ZrW2MoSe5S3 (Pm) | optB88-vdW (remark: doubtful: it includes the strain energy of another functional's geometry) | formation energy referenced to the Pmm2 phases of ZrW₂MoS₈ and ZrW₂MoSe₈: 9.130 meV per atom